crystal  symmetry  case  theory  result
4H-SiC  P6_3mc  complex formed by a substitutional Cl impurity at the C site and a substitutional vanadium impurity at the Si site, 4H polytype, charge +1, spin 3/2, on the quasi-cubic site of C and the quasi-cubic site of Si, about Cs symmetry, nucleus: Si with 4 C at 1.85 to 1.93 Å, 2.69 Å from the atom with the most spin  DFT-HSE06  net spin on the atom (in its Voronoi cell) 0.016 electrons; net s spin on the atom (in its PAW sphere) 0.003 electrons; net d spin on the atom (in its PAW sphere) 0.006 electrons
monoclinic HfO2  -  substitutional Ir impurity at the Hf site (Ir_{Hf}), charge 0, spin 1/2, about C1 symmetry, nucleus: Hf with 7 O at 2.05 to 2.29 Å, 3.35 Å from the atom with the most spin  DD-PBE0 on HSE06 geometries  net spin on the atom (in its Voronoi cell) 0.001 electrons